Computed values

Ge₂Ni₃PtSi₂ [Pm, no. 6], +1% [010] uniaxial strain, lateral dimensions fixed | GGA-PBEsol | density of states N(E) averaged over approximately E_F ± 0.4 eV: 0.305 states/eV per atom | E_strain: 1.004 meV/atom | longitudinal stress in uniaxial tension (+) or compression (−): 2.202 GPa
N₂NbTa [Pmm2, no. 25], +3% shear, axes [100] and [001] | r²SCAN | calculated band gap: 0.00 eV
Cd₃MgO₄ [Amm2, no. 38] | GGA-PBEsol | D_calc: 5.605 g/cm3 | mean nearest-neighbor separation: 2.076 Å | lattice parameter along the a axis: 3.507 Å | length of lattice vector b: 8.659 Å | lattice constant c: 8.303 Å | mean distance between the cadmium site and the 4 closest atoms: 2.193 Å
Li2VFeGa [Cmce] | GGA-PBE | lattice parameter along the a axis: 5.323 Å | length of lattice vector b: 18.05 Å | lattice constant c: 6.712 Å
Al₃GaN₆Sc₂ [Cm, no. 8], (100)-plane biaxial strain: -2% | PET-OMAD-S+D3(BJ) (machine-learned potential) | E_strain: 12.95 meV/atom | average in-plane stress (tensile positive): -11.47 GPa
S₅SeSn₃ [P3m1, no. 156] | LDA | calculated lowest direct band-gap energy E_dir: 1.000 eV
Sb₂SeTe₂, two-dimensional structure | GGA-PBE (remark: doubtful) | E_vac − E_VBM: 5.54 eV
GaS, sheet | RPBE (remark: without LO-TO splitting) | ω_max(Γ): 347 cm^-1